Computed values

Compound & Symmetry & System & Functional & Remark & Result \\
\hline
Ca3LaY3Te8 & R-3m & - & r2SCAN meta-GGA & - & density of electronic states g(E) within roughly 0.4 eV on either side of the Fermi level 0.329 states/eV per atom \\
Pt5Zn3 & Cmmm & substitutional Hg impurity at the Zn site (Hg(Zn)) (next to 8 Pt and 4 Zn), 16.7% Hg & OFR2 & - & density of electronic states g(E) within roughly 0.4 eV on either side of the Fermi level 0.546 states/eV per atom \\
Zr6NO2 & Pnnm & neutral vacant O site (Va(O)), 36-atom cell & DFT (PBEsol) & - & density of electronic states g(E) within roughly 0.4 eV on either side of the Fermi level 0.615 states/eV per atom \\
Pt2S2SeTe & Cm & Cr substituting for Pt (next to 1 S, 2 Se and 3 Te), 1 in 12 & r2SCAN+rVV10 & - & density of electronic states g(E) within roughly 0.4 eV on either side of the Fermi level 0.167 states/eV per atom; spin polarization P close to the Fermi level 4.57 %; net spin magnetisation per cell 2.946 μ_B; max. atomic spin moment m_s 2.931 μ_B \\
Ca2MgAu3Al4 & C222 & - & r2SCAN+D3(BJ)-ATM & - & density of electronic states g(E) within roughly 0.4 eV on either side of the Fermi level 0.467 states/eV per atom \\
Ba2Pt3ZnSi4 & C222 & substitutional Sr impurity at the Ba site (Sr(Ba)), 1 in 6 & HSE12 & - & density of electronic states g(E) within roughly 0.4 eV on either side of the Fermi level 0.328 states/eV per atom \\
ZrPtIn5 & P4/mmm & neutral vacant In site (Va(In)) (11-fold site), 28-atom cell & HSE06 hybrid DFT & - & density of electronic states g(E) within roughly 0.4 eV on either side of the Fermi level 0.332 states/eV per atom \\
CuInSn2 & P4/mmm & - & r2SCAN meta-GGA & - & density of electronic states g(E) within roughly 0.4 eV on either side of the Fermi level 0.388 states/eV per atom \\
LaNiSb2 & P4/nmm & - & LAK & - & density of electronic states g(E) within roughly 0.4 eV on either side of the Fermi level 0.566 states/eV per atom \\
Pd6Bi5AsSb2 & P1 & far pair & HSE06 hybrid DFT & - & density of electronic states g(E) within roughly 0.4 eV on either side of the Fermi level 0.387 states/eV per atom \\
Co2Al5 & P6_3/mmc & substitutional Ag impurity at the Co site (Ag(Co)) (12-fold site), 1 in 8 & DFT (PBEsol) & - & density of electronic states g(E) within roughly 0.4 eV on either side of the Fermi level 0.302 states/eV per atom \\
Sr3Al2Si2 & Immm & Sn substituting for Si, 25% Sn & OFR2 & - & density of electronic states g(E) within roughly 0.4 eV on either side of the Fermi level 0.332 states/eV per atom \\
D03 Fe3Ga & - & substitutional Ge impurity at the Fe site (Ge(Fe)) (next to 8 Fe), 4.17% Ge & v2-sregTM & - & density of electronic states g(E) within roughly 0.4 eV on either side of the Fermi level 0.895 states/eV per atom; spin polarization P close to the Fermi level -40.45 %; net spin magnetisation per cell 47.51 μ_B; max. atomic spin moment m_s 2.417 μ_B \\
MnCo2Ga3 & P4/mmm & - & DFT (PBEsol) & - & density of electronic states g(E) within roughly 0.4 eV on either side of the Fermi level 0.526 states/eV per atom; spin polarization P close to the Fermi level -9.40 %; max. atomic spin moment m_s 2.372 μ_B \\
Au6Ag & P4/mmm & substitutional Ni impurity at the Au site (Ni(Au)) (12-fold site), 1 in 24 & r2SCAN meta-GGA & - & density of electronic states g(E) within roughly 0.4 eV on either side of the Fermi level 0.359 states/eV per atom \\
Sr3InO & Pm-3m & neutral Sr vacancy, 40-atom cell & r2SCAN meta-GGA & - & density of electronic states g(E) within roughly 0.4 eV on either side of the Fermi level 0.669 states/eV per atom \\
TiCo & Pm-3m & - & DFT (PBEsol) & - & density of electronic states g(E) within roughly 0.4 eV on either side of the Fermi level 1.133 states/eV per atom; spin polarization P close to the Fermi level 11.84 %; max. atomic spin moment m_s 0.768 μ_B \\
Ti2TaNbC4 & Pmmm & - & HSE06 hybrid DFT & - & density of electronic states g(E) within roughly 0.4 eV on either side of the Fermi level 0.208 states/eV per atom \\
BaZnGa & Pnma & - & vdW-DF2 & - & density of electronic states g(E) within roughly 0.4 eV on either side of the Fermi level 0.671 states/eV per atom \\
SnGe9 & Cm & P substituting for Ge (site 4 of 5), 1 in 27 & WC & - & density of electronic states g(E) within roughly 0.4 eV on either side of the Fermi level 0.159 states/eV per atom \\
PtCu6 & R-3 & - & HSE06 hybrid DFT & - & density of electronic states g(E) within roughly 0.4 eV on either side of the Fermi level 0.232 states/eV per atom \\
SrMgLaIn & F-43m & neutral vacant La site (Va(La)), 32-atom cell & HSE06 hybrid DFT & - & density of electronic states g(E) within roughly 0.4 eV on either side of the Fermi level 0.461 states/eV per atom \\
CoNi3Ge2Si2 & Amm2 & - & DFT-LDA & - & density of electronic states g(E) within roughly 0.4 eV on either side of the Fermi level 0.282 states/eV per atom \\
PtAlO4 & I4_1md & neutral vacant Pt site (Va(Pt)), 24-atom cell & HSE03+SOC & - & density of electronic states g(E) within roughly 0.4 eV on either side of the Fermi level 0.372 states/eV per atom \\
Ti2GaN & P6_3/mmc & substitutional Zn impurity at the Ga site (Zn(Ga)), 1 in 8 & DFT (PBEsol) & - & density of electronic states g(E) within roughly 0.4 eV on either side of the Fermi level 0.424 states/eV per atom \\
TiMn2Al & Fm-3m & neutral Ti-on-Al antisite, 32-atom cell & N12 & - & density of electronic states g(E) within roughly 0.4 eV on either side of the Fermi level 0.924 states/eV per atom; spin polarization P close to the Fermi level -64.53 %; max. atomic spin moment m_s 1.704 μ_B \\
CoPd9Cu2 & P4/mmm & neutral interstitial H atom (H(i)), 48-atom cell & r2SCAN+rVV10 & not the ground state & density of electronic states g(E) within roughly 0.4 eV on either side of the Fermi level 0.888 states/eV per atom; spin polarization P close to the Fermi level -20.14 %; max. atomic spin moment m_s 2.341 μ_B \\
PtCuAl & P-3m1 & - & EV93 & - & density of electronic states g(E) within roughly 0.4 eV on either side of the Fermi level 0.340 states/eV per atom \\
Mo6C5 & C2/m & - & DFT-LDA & - & density of electronic states g(E) within roughly 0.4 eV on either side of the Fermi level 0.606 states/eV per atom \\
Sr2MgAu3Al4 & C222 & - & WC & - & density of electronic states g(E) within roughly 0.4 eV on either side of the Fermi level 0.491 states/eV per atom \\
A15 Ti3Sb & - & substitutional Sn impurity at the Sb site (Sn(Sb)), 1 in 8 & DFT-LDA & - & density of electronic states g(E) within roughly 0.4 eV on either side of the Fermi level 1.524 states/eV per atom \\
Ca3Pt7Al2 & C2/m & neutral vacant Pt site (Va(Pt)) (7-fold site), 36-atom cell & DFT (PBEsol) & - & density of electronic states g(E) within roughly 0.4 eV on either side of the Fermi level 0.440 states/eV per atom \\